Computed values

formula  symmetry  case  functional  remark  result
InTe  Fm-3m  Ge substituting for In, 1 in 16  PBEsol  -  substitution energy 0.5 eV
YSc3Al2N6  P2/m  neutral Al vacancy, 24-atom cell  BLYP  doubtful: the moment doesn't fit the electron count, so bands are partly filled on this k-mesh  net spin moment of the cell 2.12 μB; largest spin moment on one atom 0.498 μB